DFT results

Task: estimate the DFT (PBEsol) result for C substituting for N (site 6 of 6) in YAlN2 (yttrium aluminum nitride) (P3m1, no. 156) (5.56% C doping).
Answer: total spin moment ms of the cell 1 μ_B and highest spin moment of any atom 0.292 μ_B

Q: What does DFT (PBE) give for La2ZnHg (Fm-3m)?
A: The DOS near EF (about ±0.4 eV) is 1.075 states/eV per atom, the direction-averaged ωp is 4.208 eV, the (ρλ)_avg over directions is 12.63 10⁻¹⁶ Ω m² and the formation energy referenced to the Pm-3m phases of LaZn and LaHg is 15.48 meV atom⁻¹.

Task: estimate the DFT-LDA result for a (001)-oriented manganese ditelluride surface (Pa-3, no. 205) (12.8 Å thin film).
Answer: magnetic moment 1.10 μ_B/atom

Task: estimate the DFT (PBEsol) result for Ga substituting for Ge in ordered Ge0.25Si0.75 (C2/m, no. 12) (1-in-8 replacement).
Answer: substitutional energy 0.60 eV

Q: What does PBE+rVV10L give for the (010) surface of TiPdSi2 (Pmn21) (5.7 Å film)?
A: The work function Φ is 4.61 eV.

Task: estimate the DFT-LDA result for S substituting for Se (site 2 of 3) in PtSeTe (Cm) (1 in 9) (remark: doubtful: it includes the strain energy of another functional's geometry).
Answer: substitutional energy 0.02 eV

Q: What does r2SCAN meta-GGA give for Pb2HfTiO6 (I4/m) (remark: doubtful)?
A: The hole effective mass mh* harmonically averaged over directions is 0.685 m_e.

Task: estimate the DFT-LDA result for a neutral Sn vacancy in rutile tin(IV) oxide (biaxial ε∥ = +2% on (001), 24 atoms/cell).
Answer: total spin moment ms of the cell 3.969 μ_B and highest spin moment of any atom 0.604 μ_B